* CH3CH2C_ads on ruthenium (10-15): r2SCAN+rVV10//rev-vdW-DF2 (remark: the same calculation in rev-vdW-DF2 missed its lab check) ΔE_form (ref. CH4(g) and H2(g)) 1.56 eV